Calculated properties

dimerized (100) face of Si<sub>0.5</sub>Ge<sub>0.5</sub>, each dimer carrying OH on its silicon atom and H on its germanium atom, with the OH groups zigzagging from side to side along the row, surface Si atom (bonded to O, Si and Ge, and to O of the adsorbate; 1.4 Å below the adsorbate-free surface's top heavy atom) beside reacted acetic acid (inserted into a surface Ge-Si bond), coverage 0.82 per nm² by r2SCAN+rVV10 (remark: one random arrangement of the alloy; other products may be lower) → Si-O bond distance 1.65 angstrom, bonded Si–Si distance 2.35 angstrom, Si-Ge bond distance 2.40 angstrom, Si–O bond length to the adsorbate 1.66 angstrom
unpassivated silicon (100) in the p(2×2) tilted-dimer structure, Si atom (in C3H9OSi; bonded to O and 3 C) of reacted SiMe3(OMe) (split into C3H9OSi (on Si) and CH3 (on Si)), coverage 0.85 per nm² by r2SCAN+rVV10 (remark: other products may be lower) → Si-O bond distance 1.66 angstrom, smallest bond length d(Si–C) 1.86 angstrom, longest Si-C bond distance 1.87 angstrom, height h above the top non-H atom of the adsorbate-free slab 2.4 angstrom